First-principles data

## Ca2Y2P3 in R-3m
r2SCAN+rVV10 results
net moment: 0.0 μB/atom

## Y3La2Sb3As in P63/mcm
r²SCAN results
volume: 29 Å³/atom

## TiICl2 in C2/m
r2SCAN+U+rVV10 results
density: 3.58 g/cm³
energy above competing phases: 1 meV/atom

## In6SCl4 in P4/mnc
r2SCAN+rVV10 results
density: 4.75 g/cm³
energy above competing phases: 54 meV/atom
cohesive energy: 3.01 eV/atom